Calculated properties

PBEsol run on hydroxylated (101) face of α-cristobalite SiO2 with 4.9 OH nm⁻² present as single silanols, band of the antisymmetric Si-O stretch of O bonded to two Si (one mode per cell) at the reacting site after the step O-H* + SiH2I2 → O-SiH2I* + HI, 1.6 nm² cell (remark: such values missed their lab check in r2SCAN+rVV10; the product may have lower forms) finished: band position (harmonic approximation) = 1140 cm⁻¹
rev-vdW-DF2 run on otherwise H-terminated Si(001)-2×1, band of the antisymmetric deformation of SiH3 bonded to Ge (2 modes per cell) at the reacting site after the step SiH3Cl(g) → SiH3* + Cl* (at the two atoms of one dimer (bare Ge and bare Ge)), 2.4 nm² cell (remark: the product may have lower forms) finished: mean harmonic wavenumber weighted by IR intensity = 906 cm⁻¹